Calculated properties

At the r²SCAN level, the (110) surface of half-Heusler MgNiSb (F-43m) (ending in MgNiSb over MgNiSb) shows a WF of 4.26 eV.

At the r²SCAN level, the (010) surface of Sr₂PdCuGa₄ intermetallic (Amm2) (Sr₂PdCuGa₄-terminated, with Sr₂PdCuGa₄ beneath) shows a WF of 3.91 eV.

At the r²SCAN level, the (101̄1) surface of nickel niobium selenide NiNb₃Se₆ (P6₃22) (Nb-terminated, with Se, Se, Nb, Se and Ni beneath) shows a WF of 4.36 eV.

According to r²SCAN, the (001) surface of Ca2Ir2Ge (C2/c) (ending in Ca over Ir) has a WF of 2.51 eV.

At the r²SCAN level, the (011̄2) surface of scandium iron germanide ScFe₆Ge₄ (R3̄m) (Ge-terminated, with 2 Fe beneath) shows a WF of 4.65 eV.

According to r²SCAN, the (001) surface of NbPt₂Zn intermetallic (P4/mmm) (Zn-terminated, with Pt beneath) has a WF of 3.57 eV.

According to r²SCAN, the (001) surface of vanadium nickel phosphide VNi₄P₁₆ (C2/c) (V-terminated, with P beneath) has a WF of 3.91 eV.

At the r²SCAN level, the (101̄) surface of yttrium indium oxide Y₄In₂O (P2₁/m) (In-terminated, with 3 Y beneath) shows a WF of 3.69 eV.

At the r²SCAN level, the (001) surface of lanthanum rhodium aluminum germanide La₂RhAl₄Ge₂ (I4/mmm) (La-terminated, with Ge beneath) shows a WF of 2.16 eV.

At the r²SCAN level, the (001) surface of MoCo₃Al₂ intermetallic (P4/mmm) (Co-terminated, with Mo beneath) shows a WF of 3.92 eV.

According to r²SCAN, the (010) surface of iron copper germanide Fe₂CuGe₂ (Pmma) (Fe₂Ge-terminated, with CuGe beneath) has a WF of 4.51 eV.

According to r²SCAN, the (100) surface of YPdGa₂Al₄ intermetallic (P4/mmm) (YPdAl₂-terminated, with Ga₂Al₂ beneath) has a WF of 4.27 eV.

According to r²SCAN, the (110) surface of HfTaCr4 (F-43m) (ending in 2 Cr over HfTaCr2) has a WF of 4.04 eV.

According to r²SCAN, the (110) surface of antiperovskite Sc₃SnC (terminated by 2 Sc, with ScSnC beneath) has a WF of 3.06 eV.

According to r²SCAN, the (101) surface of Ta₅GeB₂ (I4/mcm) (terminated by half a plane of Ta, with Ta and B beneath) has a WF of 3.74 eV.

At the r²SCAN level, the (001) surface of calcium platinum phosphide CaPt₃P (P4/nmm) (Pt-terminated, with 2 Ca beneath) shows a WF of 3.91 eV.

At the r²SCAN level, the (110) surface of chromium silicide Cr₃Si₄ (I4/mmm) (Cr₃Si₄-terminated, with Cr₃Si₄ beneath) shows a WF of 4.45 eV.

According to r²SCAN, the (0001) surface of aluminum titanium nitride AlTi₃N₂ (P6₃/mmc) (Ti-terminated, with N beneath) has a WF of 4.81 eV.

At the r²SCAN level, the (110) surface of WAl₁₂ intermetallic (Im3̄) (terminated by 2 Al, with 2 Al and Al beneath) shows a WF of 4.04 eV.

At the r²SCAN level, the (10-11) surface of Ir2B3 (P63/mmc) (ending in B over B and IrB) shows a WF of 5.33 eV.

At the r²SCAN level, the (001) surface of ScGa₂ intermetallic (Cmmm) (Sc₂Ga-terminated, with 3 Ga beneath) shows a WF of 3.75 eV.

According to r²SCAN+rVV10, the (0001) surface of barium hafnium sulfide BaHf₄S₈ (R3̄m) (Ba-terminated, with 4 S beneath) has a WF of 1.95 eV.

At the r²SCAN level, the (100) surface of lithium ruthenium oxide LiRuO₂ (Pnnm) (O-terminated, with LiRu beneath) shows a WF of 5.13 eV.

According to r²SCAN, the (101) surface of Ti₈ON₄ (P4̄m2) (Ti₂ON-terminated, with Ti₂N₂ beneath) has a WF of 2.80 eV.